Crystal, System, Method, Remark, Result
amorphous oxide with a metal composition of In:Ga:Zn = 5:1:3, "Zn atom (bonded to 4 O; to 5 O without the defect; 2.19 Å from the defect) at an O vacancy holding one H (charge +1; as H on metal; the missing O was bonded to 3 In and 1 Zn; nearest metals In at 2.0 Å, In at 2.2 Å, Zn at 2.2 Å, In at 2.7 Å and In at 3.5 Å)", r²SCAN, "not checked against measurements; a learned potential made the glass; without the cell's charged background, about 0.2 eV higher per unit of positive charge; with the core hole its sign may differ", initial-state Zn 1s binding-energy shift (relative to its element's mean in the defect-free film) 0.21 eV; initial-state Zn 1s binding-energy shift (relative to the same atom without the defect) 0.32 eV
a-InGaZnO₄ obtained at a quenching rate of 270 K ps⁻¹, "Zn atom (bonded to 3 O; 2.96 Å from the defect) at interstitial H (charge -1; as a hydroxyl; nearest metals Ga at 2.5 Å, In at 2.7 Å, Zn at 3.0 Å, In at 3.4 Å and In at 3.5 Å)", r²SCAN, "not checked against measurements; a learned potential made the glass; it may ionize in a larger cell; metals trap two of the electrons, and in HSE06 such forms are almost never as stable as charge +1; without the cell's charged background, about 0.2 eV higher per unit of positive charge; with the core hole its sign may differ", initial-state Zn 1s binding-energy shift (relative to its element's mean in the defect-free film) 0.26 eV; initial-state Zn 1s binding-energy shift (relative to the same atom without the defect) -0.16 eV
amorphous oxide with a metal composition of In:Ga:Zn = 4:1:1, "Zn atom (bonded to 5 O; to 4 O without the defect; 2.82 Å from the defect) at interstitial H (charge +1; as a hydroxyl; nearest metals Zn at 2.2 Å, Zn at 2.3 Å, In at 2.7 Å, In at 2.7 Å and In at 2.8 Å)", r²SCAN, "not checked against measurements; a learned potential made the glass; includes a lasting rearrangement of the glass; without the cell's charged background, about 0.2 eV higher per unit of positive charge; with the core hole its sign may differ", initial-state Zn 1s binding-energy shift (relative to its element's mean in the defect-free film) -0.34 eV; initial-state Zn 1s binding-energy shift (relative to the same atom without the defect) -0.08 eV
amorphous oxide with a metal composition of In:Ga:Zn = 4:2:3, "Zn atom (neighbours O at 1.93, 2.00, 2.02, 2.07 and 2.48 Å; nearest metal Zn at 2.98 Å), defect-free, quenched sample 5", r²SCAN, not checked against measurements; a learned potential made the glass, initial-state Zn 1s binding-energy shift (relative to its element's mean in the defect-free film) -0.08 eV
amorphous oxide with a metal composition of In:Ga:Zn = 3:1:2, "Zn atom (bonded to 4 O; 3.71 Å from the defect) at an O vacancy holding one H (charge -1; as H on metal; the missing O was bonded to 2 In and 2 Zn; nearest metals In at 1.3 Å, In at 1.7 Å, In at 2.8 Å, Zn at 3.8 Å and Ga at 3.8 Å)", r²SCAN, "not checked against measurements; a learned potential made the glass; metals trap two of the electrons, and in HSE06 such forms are almost never as stable as charge +1; without the cell's charged background, about 0.2 eV higher per unit of positive charge; with the core hole its sign may differ", initial-state Zn 1s binding-energy shift (relative to its element's mean in the defect-free film) 0.23 eV; initial-state Zn 1s binding-energy shift (relative to the same atom without the defect) 0.19 eV
amorphous oxide with a metal composition of In:Ga:Zn = 1:4:1, "Zn atom (bonded to 5 O; 3.82 Å from the defect) at an O vacancy holding two H (charge +2; as one H on metal and a hydroxyl; the missing O was bonded to 3 Ga; nearest metals Ga at 1.8 Å, Ga at 2.4 Å, Ga at 2.8 Å, Ga at 2.9 Å and Ga at 3.1 Å)", r²SCAN, "not checked against measurements; a learned potential made the glass; without the cell's charged background, about 0.2 eV higher per unit of positive charge; with the core hole its sign may differ", initial-state Zn 1s binding-energy shift (relative to its element's mean in the defect-free film) -0.44 eV; initial-state Zn 1s binding-energy shift (relative to the same atom without the defect) -0.05 eV
amorphous oxide with a metal composition of In:Ga:Zn = 2:2:1, "Zn atom (bonded to 4 O; 2.46 Å from the defect) at interstitial H (charge -1; as a hydroxyl; nearest metals Ga at 2.4 Å, In at 2.4 Å, Zn at 2.5 Å, Zn at 2.7 Å and In at 3.1 Å)", r²SCAN, "not checked against measurements; a learned potential made the glass; metals trap two of the electrons, and in HSE06 such forms are almost never as stable as charge +1; includes a lasting rearrangement of the glass; without the cell's charged background, about 0.2 eV higher per unit of positive charge; with the core hole its sign may differ", initial-state Zn 1s binding-energy shift (relative to its element's mean in the defect-free film) 0.56 eV; initial-state Zn 1s binding-energy shift (relative to the same atom without the defect) 0.15 eV
amorphous oxide with a metal composition of In:Ga:Zn = 1:3:6, "Zn atom (neighbours O at 1.88, 1.89, 1.92 and 2.11 Å; nearest metal Ga at 2.95 Å; 2.75 Å from the defect) at an O vacancy (charge +2; the missing O was bonded to 1 Ga and 3 Zn; nearest metals Zn at 2.0 Å, Zn at 2.5 Å, Zn at 2.7 Å, Ga at 2.8 Å and Ga at 3.1 Å)", r²SCAN, "not checked against measurements; a learned potential made the glass; includes a lasting rearrangement of the glass; without the cell's charged background, about 0.2 eV higher per unit of positive charge; with the core hole its sign may differ", initial-state Zn 1s binding-energy shift (relative to its element's mean in the defect-free film) -0.54 eV; initial-state Zn 1s binding-energy shift (relative to the same atom without the defect) -0.53 eV
amorphous oxide with a metal composition of In:Ga:Zn = 3:1:1, "Zn atom (bonded to 4 O; 3.27 Å from the defect) at an O vacancy holding two H (charge 0; as two H on metals; the missing O was bonded to 3 In and 1 Ga; nearest metals Ga at 1.8 Å, In at 2.3 Å, In at 2.7 Å, In at 2.7 Å and In at 3.4 Å)", r²SCAN, not checked against measurements; a learned potential made the glass; with the core hole its sign may differ, initial-state Zn 1s binding-energy shift (relative to its element's mean in the defect-free film) -0.04 eV; initial-state Zn 1s binding-energy shift (relative to the same atom without the defect) 0.08 eV
amorphous In-Ga-Zn oxide (In:Ga:Zn = 5:1:6), "Zn atom (bonded to 4 O; 2.38 Å from the defect) at interstitial H (charge -1; as a hydroxyl; nearest metals Zn at 2.3 Å, Zn at 2.4 Å, In at 2.7 Å, In at 2.7 Å and In at 3.1 Å)", r²SCAN, "not checked against measurements; a learned potential made the glass; metals trap two of the electrons, and in HSE06 such forms are almost never as stable as charge +1; includes a lasting rearrangement of the glass; without the cell's charged background, about 0.2 eV higher per unit of positive charge; with the core hole its sign may differ", initial-state Zn 1s binding-energy shift (relative to its element's mean in the defect-free film) 0.25 eV; initial-state Zn 1s binding-energy shift (relative to the same atom without the defect) 0.01 eV
a-Ga-Zn-O (cation ratio Ga:Zn = 1:5), "Zn atom (bonded to 4 O; 3.97 Å from the defect) at an O vacancy holding one H (charge +1; as H on metal; the missing O was bonded to 1 Ga and 3 Zn; nearest metals Zn at 1.5 Å, Zn at 2.1 Å, Zn at 2.1 Å, Ga at 2.4 Å and Zn at 3.4 Å)", r²SCAN, "not checked against measurements; a learned potential made the glass; without the cell's charged background, about 0.2 eV higher per unit of positive charge; with the core hole its sign may differ", initial-state Zn 1s binding-energy shift (relative to its element's mean in the defect-free film) -0.12 eV; initial-state Zn 1s binding-energy shift (relative to the same atom without the defect) -0.01 eV
amorphous In-Ga-Zn oxide (In:Ga:Zn = 1:1:4), "Zn atom (bonded to 4 O; 3.21 Å from the defect) at an O vacancy holding two H (charge +2; as one H on metal and a hydroxyl; the missing O was bonded to 1 In and 3 Zn; nearest metals Zn at 1.9 Å, Zn at 2.0 Å, Zn at 2.4 Å, In at 2.6 Å and Ga at 3.1 Å)", r²SCAN, "not checked against measurements; a learned potential made the glass; without the cell's charged background, about 0.2 eV higher per unit of positive charge; with the core hole its sign may differ", initial-state Zn 1s binding-energy shift (relative to its element's mean in the defect-free film) -0.01 eV; initial-state Zn 1s binding-energy shift (relative to the same atom without the defect) 0.24 eV
amorphous In-Ga-Zn oxide (In:Ga:Zn = 2:1:3), "Zn atom (bonded to 5 O; to 6 O without the defect; 2.53 Å from the defect) at an O vacancy (charge +2; the missing O was bonded to 1 In, 1 Ga and 2 Zn; nearest metals Zn at 1.8 Å, In at 2.1 Å, Zn at 2.5 Å, Ga at 2.7 Å and Zn at 3.1 Å)", r²SCAN, "not checked against measurements; a learned potential made the glass; includes a lasting rearrangement of the glass; without the cell's charged background, about 0.2 eV higher per unit of positive charge; with the core hole its sign may differ", initial-state Zn 1s binding-energy shift (relative to its element's mean in the defect-free film) 0.12 eV; initial-state Zn 1s binding-energy shift (relative to the same atom without the defect) 0.60 eV
amorphous Ga-Zn oxide (Ga:Zn = 1:2), "Zn atom (bonded to 4 O; 3.26 Å from the defect) at interstitial H (charge +1; as a hydroxyl; nearest metals Zn at 2.5 Å, Zn at 2.5 Å, Zn at 2.5 Å, Zn at 2.9 Å and Ga at 2.9 Å)", r²SCAN, "not checked against measurements; a learned potential made the glass; without the cell's charged background, about 0.2 eV higher per unit of positive charge; with the core hole its sign may differ", initial-state Zn 1s binding-energy shift (relative to its element's mean in the defect-free film) 0.78 eV; initial-state Zn 1s binding-energy shift (relative to the same atom without the defect) 0.08 eV
a-In-Zn-O (cation ratio In:Zn = 1:3), "Zn atom (bonded to 4 O; 3.99 Å from the defect) at an O vacancy (charge +2; the missing O was bonded to 1 In and 3 Zn; nearest metals Zn at 2.0 Å, Zn at 2.3 Å, In at 2.6 Å, Zn at 2.7 Å and Zn at 3.3 Å)", r²SCAN, "not checked against measurements; a learned potential made the glass; without the cell's charged background, about 0.2 eV higher per unit of positive charge; with the core hole its sign may differ", initial-state Zn 1s binding-energy shift (relative to its element's mean in the defect-free film) 0.12 eV; initial-state Zn 1s binding-energy shift (relative to the same atom without the defect) -0.32 eV
a-In-Zn-O (cation ratio In:Zn = 5:1), "Zn atom (bonded to 4 O; 2.11 Å from the defect) at interstitial H (charge -1; as a hydroxyl; nearest metals Zn at 2.1 Å, In at 2.5 Å, In at 2.5 Å, In at 2.6 Å and In at 3.2 Å)", r²SCAN, "not checked against measurements; a learned potential made the glass; it may ionize in a larger cell; metals trap two of the electrons, and in HSE06 such forms are almost never as stable as charge +1; without the cell's charged background, about 0.2 eV higher per unit of positive charge; with the core hole its sign may differ", initial-state Zn 1s binding-energy shift (relative to its element's mean in the defect-free film) 0.66 eV; initial-state Zn 1s binding-energy shift (relative to the same atom without the defect) 0.48 eV
amorphous In-Ga-Zn oxide (In:Ga:Zn = 1:3:2), "Zn atom (bonded to 4 O; 3.87 Å from the defect) at an O vacancy (charge +2; the missing O was bonded to 1 Ga and 2 Zn; nearest metals Zn at 2.4 Å, Zn at 2.6 Å, Ga at 2.8 Å, Ga at 3.4 Å and Ga at 3.4 Å)", r²SCAN, "not checked against measurements; a learned potential made the glass; without the cell's charged background, about 0.2 eV higher per unit of positive charge; with the core hole its sign may differ", initial-state Zn 1s binding-energy shift (relative to its element's mean in the defect-free film) 0.11 eV; initial-state Zn 1s binding-energy shift (relative to the same atom without the defect) -0.17 eV
a-In-Zn-O (cation ratio In:Zn = 1:1), "Zn atom (bonded to 4 O; 3.54 Å from the defect) at an O vacancy holding one H (charge +1; as H on metal; the missing O was bonded to 2 In and 1 Zn; nearest metals In at 2.0 Å, Zn at 2.1 Å, In at 2.2 Å, In at 3.1 Å and Zn at 3.7 Å)", r²SCAN, "not checked against measurements; a learned potential made the glass; without the cell's charged background, about 0.2 eV higher per unit of positive charge; with the core hole its sign may differ", initial-state Zn 1s binding-energy shift (relative to its element's mean in the defect-free film) -0.07 eV; initial-state Zn 1s binding-energy shift (relative to the same atom without the defect) 0.00 eV
a-Ga-Zn-O (cation ratio Ga:Zn = 5:1), "Zn atom (bonded to 5 O; to 4 O without the defect; 3.38 Å from the defect) at interstitial H (charge +1; as a hydroxyl; nearest metals Ga at 2.3 Å, Ga at 2.4 Å, Ga at 2.5 Å, Ga at 2.5 Å and Ga at 3.1 Å)", r²SCAN, "not checked against measurements; a learned potential made the glass; without the cell's charged background, about 0.2 eV higher per unit of positive charge; with the core hole its sign may differ", initial-state Zn 1s binding-energy shift (relative to its element's mean in the defect-free film) -0.12 eV; initial-state Zn 1s binding-energy shift (relative to the same atom without the defect) -0.40 eV
amorphous oxide with a metal composition of In:Ga:Zn = 2:1:2, "Zn atom (bonded to 4 O; 2.67 Å from the defect) at an O vacancy holding two H (charge +2; as one H on metal and a hydroxyl; the missing O was bonded to 1 In, 1 Ga and 2 Zn; nearest metals Zn at 1.8 Å, Zn at 2.0 Å, Ga at 2.2 Å, In at 2.9 Å and Zn at 3.3 Å)", r²SCAN, "not checked against measurements; a learned potential made the glass; without the cell's charged background, about 0.2 eV higher per unit of positive charge; with the core hole its sign may differ", initial-state Zn 1s binding-energy shift (relative to its element's mean in the defect-free film) 0.16 eV; initial-state Zn 1s binding-energy shift (relative to the same atom without the defect) 0.31 eV
amorphous oxide with a metal composition of In:Ga:Zn = 1:1:2, "Zn atom (bonded to 4 O; 3.79 Å from the defect) at an O vacancy holding one H (charge +1; as H on metal; the missing O was bonded to 1 In, 1 Ga and 2 Zn; nearest metals Zn at 1.9 Å, Ga at 1.9 Å, In at 2.2 Å, Zn at 2.4 Å and In at 3.4 Å)", r²SCAN, "not checked against measurements; a learned potential made the glass; without the cell's charged background, about 0.2 eV higher per unit of positive charge; with the core hole its sign may differ", initial-state Zn 1s binding-energy shift (relative to its element's mean in the defect-free film) 0.29 eV; initial-state Zn 1s binding-energy shift (relative to the same atom without the defect) 0.06 eV